Formula & Symmetry & Case & Functional & Mean atomic volume [Å³ per atom] \\
\hline
Li$_2$GeTe$_3$ & No. 8 & ordered, space group Cm & PBEsol & 26 \\
FePt$_2$Zn & No. 123 & - & PBEsol & 14 \\
AuInSe2 & R-3m & - & mBEEF & 22 \\
Mg3Cd3Se2Te4 & P3m1 & - & MACE-MPA-0 (machine-learned potential) & 33 \\
Ag2Cu5 & R-3m & - & EAM (force field) & 14 \\
NbZn$_2$Al & No. 123 & - & HSE06 & 15 \\
Pb$_6$S$_2$SeTe$_3$ & No. 12 & +0.75% equibiaxial strain in (001) & WC & 30 \\
Ge$_3$Cl$_8$ & No. 219 & pressurized to 4 GPa & PET-MAD-S 1.6+D3(BJ) (machine-learned potential) & 24 \\
FeCoNi$_4$Zn$_2$C$_2$ & No. 139 & - & PET-OMat-S (machine-learned potential) & 11 \\
CdCu$_6$In & No. 187 & - & r2SCAN & 14 \\
Ca3YPt4 & I4/mmm & - & PBEsol & 20 \\
CdGa$_2$GeAs$_4$ & No. 121 & - & PET-OMat-S+D3(BJ) (machine-learned potential) & 24 \\